Compound & System & Functional & Remark & Si 2p3/2 CLS w.r.t. Si coordinated to 2 N and 2 C in the free Me2Si(NMe2)2 molecule [eV] \\
\hline
hydroxylated α-Al2O3(0001), with 15.3 bridging OH per nm² & Si atom (in C2H7OSi; bonded to O and 2 C, and to O of the surface) of the adsorbed product of the step O-SiMe2(NMe2)* + H2O → O-SiMe2(OH)* + HNMe2 (earlier: SiMe2(NMe2)2 binds at O-H and loses NMe2 as HNMe2), coverage 0.73 per nm² & HSE06 ΔSCF on r2SCAN+rVV10 geometries & not checked against measurements; the product may have lower forms & -0.51 \\
non-crystalline SiO$_{2}$ carrying 4.1 OH per nm² of surface & Si atom (in C2H7OSi; bonded to O and 2 C, and to O of the surface) of the adsorbed product of the step O-SiMe2(NMe2)* + H2O → O-SiMe2(OH)* + HNMe2 (earlier: SiMe2(NMe2)2 binds at O-H and loses NMe2 as HNMe2), 0.69 nm⁻² coverage & HSE06 ΔSCF on r2SCAN+rVV10 geometries & not checked against measurements; one small patch, and a learned potential made the glass; the surface is metastable, as it has a lower form; the product may have lower forms & 1.48 \\